V₂RbCsN₄ (F4̄3m, #216), under biaxial strain of -1.2% in the (001) plane
functional: HSE06
ρ_calc: 4.504 g/cc
mean distance to the closest neighbouring atom: 2.180 Å
smallest first-neighbour distance of cesium: 3.386 Å
longest Cs bond length in the first coordination shell: 3.559 Å
strain component in the direction normal to (001): 1.477 %

InLaPd2 (R-3m)
functional: PET-MAD-S 1.6 (machine-learned potential)
remark: without LO-TO splitting
maximum zone-center phonon frequency (no LO-TO splitting): 170 1/cm